Computed values

- Li4GeO4 (Pc, no. 7): HSE06 calculated band gap 5.97 eV